0°-aligned MoS2 homobilayer with a lateral offset midway between those of AbA BcB and AbA CaC stacking, at 8 GPa vertical pressure, sites listed from the bottom up, capitals for anions / optB86b-vdW (remark: not checked against measurements; sensitive to the choice of valence shells) / GSFE (enthalpy) w.r.t. AbA BcB stacking: 59.75 meV per unit cell / d_int (distance between the layers' facing atomic planes): 2.632 Å
a 5-atom Co cluster on Cu(111), unreacted with the surface / r2SCAN+rVV10 (remark: this method missed its lab check) / energy of the heaped or upright form less the flat-lying form: 0.34 eV
tetragonal yttrium cobalt silicide (YCo2Si2) [I4/mmm], geometry optimized at the r²SCAN level / r2SCAN + Boltzmann transport with a constant mean free path (remark: this method missed its lab check) / Hall carrier density at 295 K from the absolute value of the average Hall coefficient: 5.33 ×10²² cm⁻³ / Hall mobility at 295 K divided by the mean free path in nm: 0.784 cm2/V·s
loss of SH from V(SH)3 to give V(SH)2 in the gas phase / PBE0-D3(BJ)//ωB97X-D3(BJ) (remark: not checked against measurements) / bond dissociation energy at 0 K: 2.90 eV